First-principles data

* ZnAl2Te4 [I-4], temperature: 300: Boltzmann equation in PET-MAD, on a structure that the potential relaxed and DFT didn't mean lattice thermal conductivity at 300 K by the Boltzmann equation in a learned potential 6.66 W/(m K), lattice thermal conductivity in its best direction at 300 K by the Boltzmann equation in a learned potential 7.10 W/(m K), lattice thermal conductivity in its worst direction at 300 K by the Boltzmann equation in a learned potential 6.43 W/(m K), ratio of the best direction's lattice thermal conductivity to the worst's at 300 K by the Boltzmann equation in a learned potential 1.10, mean lattice thermal conductivity with one isotope of each element at 300 K by the Boltzmann equation in a learned potential 6.89 W/(m K), mean width of the phonons, as a share of their frequency, at 300 K by the Boltzmann equation in a learned potential 0.70 %
* HfZnGa [P$\bar{6}$m2]: r²SCAN volume 16.6 Å³/atom